Relaxed structures from a DFT study of GaAlAs2 (P-4m2) with C on 6.25% of the Ga sites (6.8×10²⁰ cm⁻³); ordered alloy, periodic array of neutral dopants, at the undoped r2SCAN lattice

They can include metastable forms, forms that only their symmetry keeps from distorting, and reference structures, such as a clean host or a free molecule. Many lattices were held, and may come from another functional.

A doped cell (16 Al, 32 As, 1 C and 15 Ga atoms, net moment 0.8 μB), relaxed in r2SCAN on the undoped crystal's lattice:
64
Lattice="8.0284 8.0284 0 -8.0284 8.0284 0 0 8.0284 11.3381" pbc="T T T"
C -8.026 8.026 0
Ga -4.093 8.027 0.015
Ga 0 8.025 0.001
Ga 4.095 8.026 0.016
Ga -4.015 12.039 0.001
Ga 4.014 12.039 0.001
As 0.001 1.763 1.252
As 0.001 14.287 1.254
As -4.011 6.016 1.425
As 0.001 5.973 1.412
As 4.013 6.016 1.426
As -4.012 10.035 1.428
As 4.013 10.036 1.428
As 0.001 10.078 1.412
Al -1.999 6.005 2.835
Al 2 6.005 2.835
Al -6.052 9.979 2.781
Al -1.998 10.046 2.836
Al 2 10.046 2.837
Al 6.054 9.978 2.78
Al -1.976 14.101 2.779
Al 1.978 14.1 2.779
As -2.003 8.024 4.238
As 2.005 8.024 4.238
As -6.036 12 4.218
As 6.039 11.999 4.218
As -1.99 12.081 4.218
As 1.993 12.081 4.218
As -2.011 16.053 4.258
As 2.012 16.053 4.258
Ga -4.001 8.025 5.678
Ga 0.001 8.025 5.665
Ga 4.002 8.025 5.679
Ga -4.013 12.039 5.669
Ga 4.016 12.039 5.669
Ga 0.002 12.054 5.662
Ga 0 16.054 5.676
Ga 0.002 20.057 5.663
As 0.001 6.015 7.084
As -3.974 10.018 7.122
As 0 10.038 7.08
As 3.975 10.017 7.122
As -4.054 14.061 7.122
As 0.001 14.051 7.103
As 4.056 14.061 7.122
As 0.001 18.059 7.102
Al -2.02 14.053 8.505
Al 2.022 14.053 8.505
Al -2.019 18.054 8.504
Al 2.02 18.053 8.505
Al -1.953 10.001 8.558
Al 1.953 10.002 8.558
Al -6.074 14.078 8.561
Al 6.075 14.078 8.561
As -2.01 12.039 9.914
As 2.01 12.039 9.913
As -2.051 16.054 9.927
As 2.052 16.053 9.928
As -2.01 20.066 9.914
As 2.01 20.066 9.913
As -6.261 16.055 10.087
As 6.262 16.055 10.086
Ga 0 11.958 11.324
Ga 0.001 20.15 11.324
